Calculated properties

Calculations on the reaction HfCp2Me2 → C12H15Hf* + H* (by C-H scission; HfCp2Me2 = bis(cyclopentadienyl)dimethylhafnium) on pristine Cu(111) (supercell area 0.88 nm², p_gas = 10 Pa) with transition-state theory on r2SCAN+rVV10 (remark: this method missed its lab check on sticking probabilities; assumes that the H is carried off; with estimated vibrations) yield a log10 of the net rate per site in s⁻¹, ignoring competing reactions (150 °C) of -4.8, a log10 of the net rate per site in s⁻¹, ignoring competing reactions (250 °C) of -4.3, a log10 of the net rate per site in s⁻¹, ignoring competing reactions (350 °C) of -3.9 and a log10 of the net rate per site in s⁻¹, ignoring competing reactions (450 °C) of -3.6.
Calculations on the bound Cl–vacancy pair, with the vacancy on the Ni site, in trinickel aluminide (Ni3Al) (space group #221) (Cl coordination: 4 Ni + 4 Al, incl. E_f(V_Ni) vs. elemental Ni, Cl source: HCl, H2 released) with r2SCAN+rVV10 on rescaled r2SCAN geometries (remark: not checked against measurements; run without spin, though r2SCAN would give the crystal moments) yield a solution energy (without zero-point energy) of 3.08 eV and a solution energy (with zero-point energy from r2SCAN) of 3.08 eV.